Computed values

We ran transition-state theory on ωB97M-V//r2SCAN+rVV10 on bis(ethylcyclopentadienyl)ruthenium adsorbed on model SiOCH: methylated a-SiO$_{2}$, 2.8 Si-CH$_{3}$ nm⁻², 1.4 OH nm⁻² (slab cell with a surface area of 1.45 nm²) (remark: not checked against measurements; one patch of a glass that a learned potential made; the slab may have a lower form) and found that its molecular desorption activation energy from the local Arrhenius slope at 250 °C is 0.79 eV, its 150 °C rate constant for desorption as the intact molecule, as log10(k/s⁻¹) is 7.8, its 250 °C rate constant for desorption as the intact molecule, as log10(k/s⁻¹) is 9.6, its 350 °C rate constant for desorption as the intact molecule, as log10(k/s⁻¹) is 10.8 and its 450 °C rate constant for desorption as the intact molecule, as log10(k/s⁻¹) is 11.7.